Calculated properties

According to r²SCAN+rVV10, the band of the bend of OH bonded to Si (mixed with the Si-O stretch of OH bonded to Si; the lower in wavenumber of 2 such; one mode per cell) at the reacting site after the step O-Hf(C5H5)(OH)2* + H2O → O-Hf(OH)3* + CpH (earlier: HfCp(NMe2)3 binds at O-H and loses NMe2 as HNMe2, then H2O replaces the grafted group's NMe2 with OH, releasing HNMe2 (twice)) on α-cristobalite SiO2(101) with 4.9 single silanols per nm² (1.6 nm² cell) (remark: the product may have lower forms) has a share of the named motion in the band of 69 %.